First-principles data

With rev-vdW-DF2, we obtain for monoclinic AgCuCl8 (C2) (remark: doubtful: the cell and its end members may not have kept one structure) a ΔE_mix vs. C2/m AgCl4 and C2/m CuCl4 of 6.789 meV per atom.